Computed values

| Crystal | System | Theory | Remark | TS distance between the W and C atoms that become bonded [angstrom] | TS distance between the Al and F atoms that become bonded [angstrom] | Transition-state interatomic distance of the C–Al bond broken in the reaction [angstrom] | Transition-state interatomic distance of the W–F bond broken in the reaction [angstrom] | Lower bound on the imaginary mode frequency at the first-order saddle point [cm⁻¹] |
|---|---|---|---|---|---|---|---|---|
| low-cristobalite SiO2(101) with 4.9 single silanol groups per square nanometre | reaction O-WF5* + AlEt3 → O-WEtF4* + AlEt2F (ligand swap with a co-reactant; following O-H* + WF6 → O-WF5* + HF; the grafted W is bonded to one O of the surface), 1.63 nm² simulation cell | r2SCAN+rVV10 | the saddle covers only part of the step | 2.65 | 3.47 | 2.14 | 1.93 | 188 |